Calculated properties

Crystal; Symmetry; Case; Theory; Remark; Result
LiNbO3-type ZnGeO3; R3c; electrons; HSE06 + SOC; -; "thermoelectric power at 600 K and a carrier density of 1e+18 cm⁻³ -415 uV/K; thermoelectric power at 600 K and a carrier density of 1e+19 cm⁻³ -224 uV/K; thermoelectric power at 600 K and a carrier density of 1e+20 cm⁻³ -76 uV/K"
tetragonal Mg₂SeTe; I-42d; hole transport; r2SCAN + SOC; -; "thermoelectric power at 600 K and a carrier density of 1e+18 cm⁻³ 697 uV/K; thermoelectric power at 600 K and a carrier density of 1e+19 cm⁻³ 500 uV/K; thermoelectric power at 600 K and a carrier density of 1e+20 cm⁻³ 308 uV/K; thermoelectric power at 600 K and a carrier density of 1e+21 cm⁻³ 138 uV/K"
orthorhombic CuS₅Sb₂Sc; Cmc2₁; free carriers (electrons); r2SCAN + SOC; The undoped crystal's own electrons and holes change the coefficient by 10 μV/K or more up to 10¹⁸ per cm³ at 900 K, and the second set's often at heavier doping and lower temperature too. Those values hang on the gap, and on giving electrons and holes the same relaxation time. r2SCAN usually makes a gap too narrow. HSE06 gives these bands a gap of 1.53 eV; "thermoelectric power at 600 K and a carrier density of 1e+18 cm⁻³ -502 uV/K; thermoelectric power at 600 K and a carrier density of 1e+19 cm⁻³ -308 uV/K; thermoelectric power at 600 K and a carrier density of 1e+20 cm⁻³ -147 uV/K; thermoelectric power at 600 K and a carrier density of 1e+21 cm⁻³ -69 uV/K"
NaHoS2; R-3m; electrons; r2SCAN + SOC; -; "thermoelectric power at 600 K and a carrier density of 1e+18 cm⁻³ -625 uV/K; thermoelectric power at 600 K and a carrier density of 1e+19 cm⁻³ -428 uV/K; thermoelectric power at 600 K and a carrier density of 1e+20 cm⁻³ -236 uV/K; thermoelectric power at 600 K and a carrier density of 1e+21 cm⁻³ -83 uV/K"
CaAg2MgF6; P21/c; electrons; r2SCAN + SOC; -; "thermoelectric power at 600 K and a carrier density of 1e+18 cm⁻³ -499 uV/K; thermoelectric power at 600 K and a carrier density of 1e+19 cm⁻³ -303 uV/K; thermoelectric power at 600 K and a carrier density of 1e+20 cm⁻³ -127 uV/K"
Cs5Nb2S4Cl9; Immm; holes; HSE06 + SOC; -; "thermoelectric power at 600 K and a carrier density of 1e+18 cm⁻³ 689 uV/K; thermoelectric power at 600 K and a carrier density of 1e+19 cm⁻³ 490 uV/K; thermoelectric power at 600 K and a carrier density of 1e+20 cm⁻³ 290 uV/K; thermoelectric power at 600 K and a carrier density of 1e+21 cm⁻³ 69 uV/K"
anosovite-type N₅Ta₃; -; hole transport; HSE06 + SOC; -; "thermoelectric power at 600 K and a carrier density of 1e+18 cm⁻³ 628 uV/K; thermoelectric power at 600 K and a carrier density of 1e+19 cm⁻³ 430 uV/K; thermoelectric power at 600 K and a carrier density of 1e+20 cm⁻³ 238 uV/K; thermoelectric power at 600 K and a carrier density of 1e+21 cm⁻³ 75 uV/K"
triclinic I₂PdTe; P-1; hole transport; r2SCAN + SOC; The undoped crystal's own electrons and holes change the coefficient by 10 μV/K or more up to 10¹⁸ per cm³ at 300 K, up to 10²⁰ at 600 K and up to 10²⁰ at 900 K, and the second set's often at heavier doping and lower temperature too. Those values, of which some even have their sign reversed, hang on the gap, and on giving electrons and holes the same relaxation time. r2SCAN usually makes a gap too narrow. HSE06 gives these bands a gap of 0.49 eV; "thermoelectric power at 600 K and a carrier density of 1e+18 cm⁻³ -73 uV/K; thermoelectric power at 600 K and a carrier density of 1e+19 cm⁻³ 44 uV/K; thermoelectric power at 600 K and a carrier density of 1e+20 cm⁻³ 219 uV/K; thermoelectric power at 600 K and a carrier density of 1e+21 cm⁻³ 105 uV/K"